Calculated properties

* hexagonal BN, substitutional C on the N site paired with substitutional Mg on the B site, lattice parameters fixed at measured values, defect charge +1, total spin 1/2, approximate point group Cs: r²SCAN on HSE06 geometries net spin on all the B atoms 0.01 electrons, net spin on all the C atoms -0.09 electrons, net spin on all the Mg atoms 0.01 electrons, net spin on all the N atoms 1.06 electrons